Simulation summary

| formula | space group | case | theory | remark | three-axis-averaged transverse orbital Δρ/ρ(0) at Bℓ = 100 T nm (ℓ the mean free path) [%] | three-axis-averaged transverse orbital Δρ/ρ(0) at Bℓ = 1000 T nm (ℓ the mean free path) [%] | longitudinal orbital MR ratio [ρ(B) − ρ(0)]/ρ(0) at Bℓ = 100 T nm, three-axis mean [%] | longitudinal orbital MR ratio [ρ(B) − ρ(0)]/ρ(0) at Bℓ = 1000 T nm, three-axis mean [%] |
|---|---|---|---|---|---|---|---|---|
| Ca3AuN | Pm-3m | r2SCAN structure | r²SCAN + SOC + Boltzmann transport with a constant mean free path | not checked against measurements | 0.61 | 29 | 0.046 | 1.7 |
| LaPt | Cmcm | r2SCAN structure, axes a < c < b | HSE06 + Boltzmann transport with a constant mean free path | not checked against measurements | 1.3 | 29 | 0.63 | 16 |
| Ta3B4 | Immm | r2SCAN structure, axes a < b < c | r²SCAN + SOC + Boltzmann transport with a constant mean free path | not checked against measurements | 1.4 | 39 | 0.70 | 16 |
| ScRh3Si7 | R-3c | r2SCAN structure | LAK + Boltzmann transport with a constant mean free path | not checked against measurements | 1.2 | 62 | 0.54 | 17 |
| Sr3Au2 | R-3 | r2SCAN structure | PBEsol + Boltzmann transport with a constant mean free path | not checked against measurements | 5.7 | 100 | 3.4 | 47 |
| Ba3Rh4Ge16 | I4/mmm | r2SCAN structure | PBEsol + Boltzmann transport with a constant mean free path | not checked against measurements | 8.4 | 170 | 3.5 | 39 |
| Li2CuSn | F-43m | r2SCAN structure | LAK + Boltzmann transport with a constant mean free path | not checked against measurements | 0.55 | 20 | 0.44 | 16 |
| MoSn2 | P6222 | r2SCAN structure | r²SCAN + SOC + Boltzmann transport with a constant mean free path | not checked against measurements | 2.3 | 73 | 0.81 | 16 |
| Li13Sn5 | P-3m1 | r2SCAN structure | LAK + Boltzmann transport with a constant mean free path | not checked against measurements | 1.8 | 60 | 1.2 | 26 |
| L12 ZrIr3 | - | r2SCAN structure | PBEsol + Boltzmann transport with a constant mean free path | not checked against measurements | 0.80 | 28 | 0.36 | 6.7 |
| Pd5GaAs | P4/mmm | r2SCAN structure | HSE06 + Boltzmann transport with a constant mean free path | not checked against measurements | 1.4 | 43 | 0.35 | 7.7 |
| Y2MgCu2 | P4/mbm | r2SCAN structure | LAK + Boltzmann transport with a constant mean free path | not checked against measurements | 2.0 | 39 | 1.0 | 14 |